DFT results

TlErTe2 (thallium erbium telluride) [No. 166], temperature: 600, carriers: holes, doping: 19 | strained cells' stresses (PBEsol) | longitudinal modulus used as AMSET input: 66 GPa
tetragonal TlS [No. 140] | strained cells' stresses (r2SCAN+rVV10) | longitudinal modulus used as AMSET input: 54 GPa
Na2KBN2 [No. 139] | strained cells' stresses (r2SCAN) | longitudinal modulus used as AMSET input: 61 GPa
KTaN2 [I-42d], temperature: 300, bands: hse06, carriers: holes, doping: 19 | strained cells' stresses (r2SCAN) | longitudinal modulus used as AMSET input: 99 GPa